{"compound": "an extra Ti atom in amorphous HfAl2O5", "system": "charge +4, mean over cells", "method": "HSE06 on r2SCAN geometries", "remark": "not checked against measurements; a learned potential made the glass; a lower path may be missing", "activation barrier for moving 10 Å from the ground-state site [eV]": 4.99}
{"compound": "polar orthorhombic hafnium oxide", "space_group": "Pca2₁, No. 29", "system": "(Ta_Hf–C_O) defect complex, charge 0, spin 1/2, on the O site with 3 Hf at a mean 2.10 Å, about C1 symmetry, nucleus: C with 1 Ta at 1.96 Å and 2 Hf at 2.23 to 2.24 Å, part of the defect and with the most spin", "method": "HSE", "remark": "this charge is never the stable one; the electron may be partly the host's own", "principal ¹³C hyperfine coupling constant of smallest magnitude [MHz]": -20.1, "middle principal component of the carbon-13 HFC tensor (ordered by magnitude) [MHz]": -20.7, "principal ¹³C hyperfine coupling constant of largest magnitude [MHz]": 141, "core spin-polarisation contribution to the ¹³C Fermi contact term [MHz]": -62.8}
{"compound": "loss of H⁺ from [Ru(SO₄)₂(H₂O)₄]⁻ to give [Ru(SO₄)₂(OH)(H₂O)₃]²⁻ in aqueous solution", "system": "ligand, in any protonation state: sulfate", "method": "PBE0-D3(BJ)/SMD//B3LYP-D4 with no outer waters and a literature proton hydration energy", "remark": "the same calculation in ωB97M-V/SMD missed its lab check; the method's mean absolute error on like measurements is 4.1 log units", "pKa (25 °C)": 4.8}
{"compound": "iridium oxide", "space_group": "P4₂/mnm, No. 136", "system": "bound He–vacancy pair, with the vacancy on the O site,, He coordination: 5 O + 2 Ir", "method": "r²SCAN", "remark": "rough, from a coarse k-mesh", "trace of the relaxation volume tensor [Å^3]": -0.5}
{"compound": "ScF₃(100), fivefold site", "system": "reaction ScI* + F* + SiI4(g) → ScI2* + SiFI3(g) at a top Sc atom (originally bonded to 5 F), surface unit cell of 1.62 nm²", "method": "r2SCAN+rVV10", "remark": "not checked against measurements; a state may be metastable; includes a rearrangement of the surface", "energy change on ligand uptake [eV]": -0.45}
{"compound": "first transition structure in the reaction where H₃PO₄ cleaves the Si–N bond of Si(NH₂)₂(OH)–NHSiH₃ (a molecular model of silicon nitride) in water", "system": "no further explicit waters, etchant at 1 mol/L, associative path; at this point: Si-O forms and H transfer", "method": "ωB97M-V/SMD//B3LYP-D4", "bond order (Wiberg) of the Si–N linkage to the departing fragment": 0.84, "IAO charge on the central Si atom [e]": 1.83, "IAO charge q(N) of the leaving atom [e]": -1.19, "Wiberg index for the partially formed Si-O bond": 0.10}
{"compound": "bare (100) face of TiN", "system": "C atom (in C4H10N; bonded to 3 H and C; one of 3 alike) of the adsorbed product of the step SiH2(NHtBu)2 → SiH2(NHtBu)* + NHtBu*, adsorbed at an areal density of 0.86/nm²", "method": "PBEsol ΔSCF on r2SCAN+rVV10 geometries", "remark": "not checked against measurements; the program warned about the relaxation's electronic state; the product may have lower forms; the hole is probably overscreened in this small cell", "core-level C 1s binding-energy shift (relative to C bonded to 3 H and C in gaseous SiH2(NHtBu)2, after adding the adsorbate-free surface's work function) [eV]": -1.48}
{"compound": "GaAl₃P₄", "space_group": "P4̄3m, No. 215", "system": "As_Ga, ordered alloy", "method": "r²SCAN", "unpaired electron number in the q = +2 state": 0.0, "unpaired electron number in the q = +1 state": 1, "unpaired electron number in the q = 0 state": 0.0, "As local moment for q = +1 (PAW sphere) [Bohr magnetons]": 0.08}
{"compound": "HfO2/SiO2 on Si0.75Ge0.25(001) strained to Si", "system": "Si atom (bonded to 1 S at 2.11 Å, 2 Ge at 2.34 Å and 1 Si at 2.42 Å; bonded to the added S; 0.9 Å into the Si0.75Ge0.25 from the Si0.75Ge0.25/SiO2 interface at the channel's lower face) at a Si dangling bond (backed by two Ge and one Si) with added S (charge -1; 0.2 Å into the Si0.75Ge0.25 from the Si0.75Ge0.25/SiO2 interface at the channel's lower face) in a stack", "method": "r2SCAN ΔSCF on HSE06 geometries", "remark": "atoms' shifts narrowly missed their lab check; one small model of the interface; the alloy is an ordered stand-in; the frozen core made Si's shifts 12% too large in test molecules", "Si 2p binding energy shift with respect to the same atom without the defect [eV]": 0.31}
{"compound": "melt-quenched amorphous InGaZnO₄ (quench rate 3 K/ps)", "system": "O atom (bonded to 2 In, 1 Ga and 1 Zn; to 1 In, 1 Ga and 1 Zn without the defect; 3.04 Å from the defect) at an O vacancy with one H 3.6 Å away (charge -1; as H on metal; the missing O was bonded to 2 In and 1 Zn; the metals nearest to the vacant site are Zn at 1.4 Å, Ga at 1.5 Å, In at 2.4 Å, Zn at 2.9 Å and Zn at 3.5 Å)", "method": "LAK on r2SCAN geometries", "remark": "such values missed their lab check; a learned potential made the glass; metals trap two of the electrons, and in HSE06 such forms are almost never as stable as charge +1; the sign means little, as η is near 1", "¹⁷O C_Q [MHz]": -3.21}
{"compound": "amorphous indium gallium zinc oxide with an atomic ratio of In:Ga:Zn = 1:4:1", "system": "Zn atom (bonded to 4 O; 3.80 Å from the defect) at interstitial H (charge +1; as a hydroxyl; nearest metals Ga at 2.4 Å, Ga at 2.6 Å, In at 2.6 Å, Zn at 2.8 Å and In at 3.3 Å)", "method": "LAK on r2SCAN geometries", "remark": "such values missed their lab check; a learned potential made the glass; includes a lasting rearrangement of the glass", "electric quadrupole interaction constant C_Q(⁶⁷Zn) [MHz]": -20.6}
{"compound": "bare ruthenium (0001) substrate", "system": "band of the antisymmetric W-F stretch of F bonded to W (one mode per cell) at the reacting site after the step WF5* → WF4* + F* (earlier: WF6 dissociates at its bond to F), 1.0 nm² supercell", "method": "r2SCAN+rVV10", "remark": "the product may have lower forms", "average bond length for the stretching mode [Å]": 1.848, "bond-parallel Cartesian force constant k∥ between the two bonded atoms [eV/Å²]": 27.4}
{"compound": "amorphous In-Ga-O with In:Ga = 2:1", "system": "In atom (neighbours O at 2.01, 2.09, 2.10, 2.17 and 2.63 Å; nearest metal Ga at 3.07 Å), no defects, quench #8", "method": "r2SCAN ΔSCF", "remark": "not checked against measurements; a learned potential made the glass", "In 3d BE shift vs. mean In BE of the defect-free film [eV]": 0.59}
{"compound": "amorphous indium gallium zinc oxide with an atomic ratio of In:Ga:Zn = 4:1:1", "system": "O atom (bonded to 3 In; to 4 In without the defect; 2.93 Å from the defect) at an O vacancy with one H 3.2 Å away (charge -1; as H on metal; the missing O was bonded to 2 In, 1 Ga and 1 Zn; the metals nearest to the vacant site are Ga at 1.5 Å, In at 1.9 Å, In at 2.1 Å, Ga at 3.7 Å and In at 3.8 Å)", "method": "r²SCAN", "remark": "such values missed their lab check; a learned potential made the glass; it may ionize in a larger cell; metals trap two of the electrons, and in HSE06 such forms are almost never as stable as charge +1; includes a lasting rearrangement of the glass", "¹⁷O C_Q [MHz]": 2.74, "EFG asymmetry parameter η": 0.67}
{"compound": "boron-doped amorphous silica (4 B per 15 Si, Si₃₀B₈O₇₂ supercell)", "system": "reaction Si-O + NH3 → Si-NH2 + H-O of one molecule with one Si-O bond, at one 1.63 Å bond picked for a low transition state and for a low product, with the attacked Si bonded to 4 O, and the leaving O to 1 B and 1 Si at an angle of 137° to the bond, with the molecule beside it, before it reacts", "method": "r2SCAN+rVV10", "remark": "the glass is a bond-switching model", "d(Si–O) between the attacked and leaving atoms [Å]": 1.74, "Si···N separation of the attacked centre and the guest molecule's N [Å]": 1.92, "distance between the N of the molecule and the transferred H [Å]": 1.02, "d(O_leaving–H_transferred) [Å]": 2.31}
{"compound": "bare Ir(111)", "system": "ordered monolayer of the phosphonic acid C6H7O3P (R-PO(OH)2 → RPO3* + H2, R = phenyl), 3.93 molecules per nm², 2 per cell", "method": "rev-vdW-DF2", "average number of bonds to the surface [per molecule]": 3, "mean molecule–substrate oxygen–iridium bond distance [Å]": 2.07}